DFT results

[LDA] Ti2AlN in P63/mmc, Cl substituting for N, 1 in 8: density of states within about 0.4 eV of the Fermi energy = 0.480 states/eV per atom